Si3CO8 in C2; r2SCAN meta-GGA; formation energy -2.46 eV/atom
cubic Fe3Mn intermetallic in Pm-3m; DFT (PBEsol) (remark: doubtful); density 9.273 g/cm³; mean distance to the nearest neighbour 2.415 Å; lattice constant a 3.415 Å; mean distance from the Mn site to its 12 nearest neighbours 2.415 Å
VW3MoC4N in Cm, +2.25% uniaxial strain along [100]; r2SCAN meta-GGA; calculated band gap 0.00 eV
CoPdNi2 in C2/m, +1% uniaxial strain along [100]; EAM (force field); volume 12.2 Å³/atom